Crystal & Space group & System & Functional & Remark & Surface energy [J/m²] \\
\hline
Sc₆IrAg₅ & Cmmm & (010) face, 21.4 Å film & optB86b-vdW & doubtful: it includes the strain energy of another functional's geometry & 1.3 \\
AgZnInTe₃ & Cm & (010) face, 8.9 Å film & r2SCAN & - & 0.3 \\
Ru₇Co & P6̄m2 & (112̄0) face, 6.7 Å film & r2SCAN & doubtful & 3.3 \\
FeCoNi2 & P-3m1 & (11-20) surface, 7.4 Å film & optB88-vdW & doubtful: it includes the strain energy of another functional's geometry & 2.8 \\
Ca₂CrN₃ & P1̄ & (100) face, 14.1 Å film & PET-OMat-S (machine-learned potential) & - & 0.9 \\
Cs₂CaClI₃ & Immm & (010) face, 6.0 Å film & HSEsol & doubtful: it includes the strain energy of another functional's geometry & 0.1 \\
CoPS & P21/c & (100) surface, 10.7 Å film & r2SCAN & - & 0.8 \\
RaBe₂P₂ & I4/mmm & (100) face, 7.5 Å film & BEEF-vdW & doubtful: it includes the strain energy of another functional's geometry & 0.7 \\
Fe₂Ni₅ & C2/c & (001) face, 12.7 Å film & LDA & doubtful: it includes the strain energy of another functional's geometry & 3.3 \\
ordered Ga₀.₅Al₀.₅As₀.₅Sb₀.₅ & R3m & (112̄0) face, 8.4 Å film & LDA & doubtful: it includes the strain energy of another functional's geometry & 0.7 \\
BaGa₂Ge₂ & I4/mmm & (100) face, 8.9 Å film & WC & doubtful: it includes the strain energy of another functional's geometry & 0.6 \\
ordered In₀.₅Al₀.₅P₀.₅Sb₀.₅ & Cc & (010) face, 4.2 Å film & PBEsol & - & 0.5 \\